Q: What does DFT (r2SCAN) give for monoclinic Pt8DyP2 in C2/m, No. 12?
A: The ΔHf is -0.72 eV atom⁻¹.

Task: estimate the DFT (r2SCAN) result for monoclinic YS2 in P21/c, No. 14.
Answer: ΔHf -1.99 eV atom⁻¹

Task: estimate the DFT (r2SCAN) result for HfTi2C3 in P-3m1 (no spin).
Answer: ΔHf -0.97 eV atom⁻¹

Q: What does hybrid DFT (HSE06) give for monoclinic AuBiO2 in C2/c, No. 15?
A: The ΔHf is -0.64 eV atom⁻¹.

Task: estimate the DFT (r2SCAN) result for rhombohedral Ca2NCl in R-3m, No. 166.
Answer: ΔHf -1.83 eV atom⁻¹

Q: What does DFT (r2SCAN) give for CaZnSi in P63/mmc?
A: The ΔHf is -0.51 eV atom⁻¹.

Q: What does r2SCAN+rVV10 give for orthorhombic InSr3P3 in Pnma, No. 62?
A: The ΔHf is -1.16 eV atom⁻¹.

Task: estimate the DFT (r2SCAN) result for tetragonal Ti2Pb3O7 in I4/mmm, No. 139.
Answer: ΔHf -2.26 eV atom⁻¹

Q: What does r2SCAN+U give for trigonal V2ZrK2O8 in P-3, No. 147?
A: The ΔHf is -2.74 eV atom⁻¹.

Q: What does hybrid DFT (HSE06) give for TmRuPO in P4/nmm?
A: The ΔHf is -2.22 eV atom⁻¹.

Q: What does hybrid DFT (HSE06) give for rock-salt MgSe?
A: The ΔHf is -1.40 eV atom⁻¹.
Experiment gives MgSe (Fm-3m) a formation enthalpy of -272 kJ/mol (NaCl type (B1), 298 K).

Task: estimate the rev-vdW-DF2 result for tetragonal BiSrS2F in P4/nmm, No. 129.
Answer: ΔHf -1.90 eV atom⁻¹

Task: estimate the hybrid DFT (HSE06) result for orthorhombic K2GeAs2 in Ibam, No. 72.
Answer: ΔHf -0.45 eV atom⁻¹

Task: estimate the r2SCAN+D4 result for trigonal CdP2 in P-3m1, No. 164.
Answer: ΔHf 0.14 eV atom⁻¹

Q: What does DFT (r2SCAN) give for trigonal AlGaCu2O4 in P-3m1, No. 164?
A: The ΔHf is -1.89 eV atom⁻¹.

Task: estimate the DFT (r2SCAN) result for trigonal Cr5Ba5O14 in P-3m1, No. 164.
Answer: ΔHf -2.72 eV atom⁻¹

Q: What does r2SCAN+rVV10 give for monoclinic Au2HgSiTeSe3 in Cm, No. 8?
A: The ΔHf is -0.12 eV atom⁻¹.

Q: What does DFT (r2SCAN) give for La2RhAu in P21/m?
A: The ΔHf is -0.85 eV atom⁻¹.

Task: estimate the DFT (PBEsol) result for tetragonal Bi4Ti4Hf in I4/m, No. 87.
Answer: ΔHf -0.21 eV atom⁻¹

Task: estimate the r2SCAN+rVV10 result for monoclinic Hf4CO in P21/c, No. 14.
Answer: ΔHf -1.33 eV atom⁻¹

Task: estimate the r2SCAN+rVV10 result for tetragonal SnZnTl2Te4 in I-42m, No. 121.
Answer: ΔHf -0.37 eV atom⁻¹

Q: What does DFT (r2SCAN) give for monoclinic Hf5C4O in C2/m, No. 12?
A: The ΔHf is -1.47 eV atom⁻¹.

Task: estimate the r2SCANh result for triclinic Fe2Bi5O12 in P1, No. 1.
Answer: ΔHf -1.25 eV atom⁻¹

Q: What does r2SCAN+rVV10 give for orthorhombic AlHoO3 in Pnma, No. 62?
A: The ΔHf is -3.75 eV atom⁻¹.

Task: estimate the DFT (r2SCAN) result for monoclinic Ti2CaSrGe2O10 in P21, No. 4.
Answer: ΔHf -2.86 eV atom⁻¹

Q: What does HSEsol give for Ga2AlAsSe3 in Cm?
A: The ΔHf is -0.70 eV atom⁻¹.

Q: What does r2SCAN+U give for monoclinic Li2NiMnP2O8 in P21/m, No. 11?
A: The ΔHf is -2.39 eV atom⁻¹.

Q: What does r2SCANh give for ZnSc2O4 in C2/m?
A: The ΔHf is -3.13 eV atom⁻¹.

Task: estimate the r2SCAN+rVV10 result for monoclinic MoTa12O33 in C2, No. 5.
Answer: ΔHf -3.04 eV atom⁻¹

Task: estimate the DFT (r2SCAN) result for tetragonal Au2V3 in I4/mmm, No. 139.
Answer: ΔHf -0.12 eV atom⁻¹

Task: estimate the r2SCAN+rVV10 result for trigonal RhAgRb2Cl6 in P-3m1, No. 164.
Answer: ΔHf -1.46 eV atom⁻¹

Task: estimate the DFT (r2SCAN) result for tetragonal Ga2Ir2Y in P4/nmm, No. 129.
Answer: ΔHf -0.81 eV atom⁻¹